Calculated properties

- RhNb2Si2 [#127]: r²SCAN states at the Fermi level 0.61 per eV per atom
- Ga2La3 [#127]: r²SCAN states at the Fermi level 0.93 per eV per atom
- PtPdSr4 [#141]: r²SCAN states at the Fermi level 0.14 per eV per atom
- AuCu3Sr2Ge4 [#115]: r²SCAN states at the Fermi level 0.38 per eV per atom
- NiFe5 [#65]: r²SCAN states at the Fermi level 0.52 per eV per atom
- Zn5Pt2Ba [#71]: r²SCAN states at the Fermi level 0.45 per eV per atom
- Ga4BaGe3 [#123]: r²SCAN states at the Fermi level 0.28 per eV per atom
- Ga2Fe4Mn2C [#123]: r²SCAN states at the Fermi level 0.50 per eV per atom
- PtAgSbO6 [#163]: r²SCAN states at the Fermi level 0.30 per eV per atom
- La3P2Se [Immm]: r²SCAN+rVV10 states at the Fermi level 0.30 per eV per atom
- MnBa2S4 [#62]: r²SCAN+rVV10 states at the Fermi level 0.25 per eV per atom
- AlZnTm [#194]: r²SCAN states at the Fermi level 0.60 per eV per atom
- Bi3Te4 [#12]: r²SCAN+rVV10 states at the Fermi level 0.38 per eV per atom
- AlCu5Pt2 [#55]: r²SCAN states at the Fermi level 0.24 per eV per atom
- Sn3IrRh2Mg3 [#189]: r²SCAN states at the Fermi level 0.41 per eV per atom
- Pu2CuLiO8 [#65]: r²SCAN+U states at the Fermi level 0.033 per eV per atom